Computed values

amorphous multicomponent oxide with In, Ga and Zn cations in a mole ratio of 1:3:6, Zn atom (bonded to 4 O; 3.76 Å from the defect) at an O vacancy holding two H (charge 0; as two H on metals; the missing O was bonded to 1 Ga and 3 Zn; nearest metals Ga at 1.6 Å, Zn at 2.1 Å, Zn at 2.2 Å, Zn at 2.7 Å and Zn at 3.4 Å) / HSE06 on r2SCAN geometries (remark: such values missed their lab check; a learned potential made the glass) / ⁶⁷Zn quadrupolar coupling constant C_Q 14.8 MHz
solid Sm(diglyme)(hfac)3, molecular crystal, P21/c, Z = 4 (primitive cell), ordered model of the disordered structure / r2SCAN+rVV10//rev-vdW-DF2 (remark: the same calculation in rev-vdW-DF2 missed its lab check on differences between like compounds) / sublimation energy at 0 K without ZPE 186.0 kJ mol⁻¹ / molar enthalpy of sublimation at T = 298 K, taken as the electronic sublimation energy minus 2RT 181.0 kJ mol⁻¹
amorphous multicomponent oxide with In, Ga and Zn cations in a mole ratio of 4:2:3, O atom (of a hydroxyl; neighbours Ga at 2.11 Å (which has 6 O), In at 2.18 Å (6 O), In at 2.51 Å (6 O); H at 1.008 Å; 1.01 Å from the defect) at interstitial H (charge +1; as a hydroxyl; nearest metals Ga at 2.5 Å, In at 2.5 Å, In at 2.6 Å, Ga at 2.7 Å and In at 2.8 Å), 1 eV line broadening, absolute energy scale set by the measured peak of ZnO / r2SCAN with half a core hole (remark: such values missed their lab check; a learned potential made the glass) / O K-edge absorption onset at a cross section of 0.25 Mb 532.84 eV / O K-edge XAS centroid (528–548 eV) 539.90 eV / X-ray absorption peak energy Ep (O K edge, 1st of 2 peaks) 534.7 eV / O K-edge NEXAFS peak energy (2nd peak out of 2) 540.5 eV
the reaction CH2N* → CH2* + N* on Al-terminated Ni2Al3(10-11) / rev-vdW-DF2 (remark: not checked against measurements) / reaction energy for separately adsorbed reactants and products -1.19 eV
amorphous multicomponent oxide with In, Ga and Zn cations in a mole ratio of 2:1:3, O atom (bonded to 2 In and 2 Zn; 3.37 Å from the defect) at an O vacancy (charge 0; the missing O was bonded to 1 Ga and 2 Zn; nearest metals Ga at 1.4 Å, Zn at 1.5 Å, Zn at 2.1 Å, Zn at 3.1 Å and In at 3.5 Å) / DFT (r2SCAN) (remark: such values missed their lab check; a learned potential made the glass) / ¹⁷O quadrupole coupling constant (C_Q) 2.03 MHz / ηQ 0.43
amorphous InGaZnO4 surface carrying 6.9 × 10¹⁴ OH/cm², band of the bend of OH bonded to two Zn (mixed with the bend of OH bonded to Ga and In; the lower in wavenumber of 2 such; one mode per cell) at the reacting site before the step O-H* + O-AlMe2* → (O)2AlMe* + CH4 (earlier: AlMe3 monomer binds at O-H and loses Me as CH4), in-plane cell area of 1.2 nm² / r2SCAN+rVV10 (remark: one small patch, and a learned potential made the glass; noisy force constants) / relative weight of the specified vibration in the band 56 %
gaseous Te(NMe2), name: (dimethylamido)tellurium / binary-encounter-Bethe (BEB) theory on G0W0 levels//ωB97X-D3(BJ) (remark: not checked against measurements) / ionization rate constant Kiz for Maxwellian electrons at Te = 2 eV 1.3e-15 m³/s / ionization rate constant Kiz for Maxwellian electrons at Te = 3 eV 6.8e-15 m³/s / ionization rate constant Kiz for Maxwellian electrons at Te = 5 eV 3.1e-14 m³/s / ionization rate constant Kiz for Maxwellian electrons at Te = 10 eV 1.3e-13 m³/s
one S atom on free-standing graphene with a single C vacancy whose 3 rim atoms are replaced by N, at the transition state for passing through / HSE06-D3(BJ) on r2SCAN+rVV10 geometries (remark: bonds of the sheet break open) / net spin magnetisation 1 Bohr magnetons